Computed values

1. monoclinic Hf$_{3}$Ta$_{3}$Ir$_{10}$ (P2/m, No. 10): HSE (remark: doubtful: it includes the strain energy of another functional's geometry) formation energy referenced to the Pbam phases of Hf$_{3}$Ir$_{5}$ and Ta$_{3}$Ir$_{5}$ 0.845 meV/atom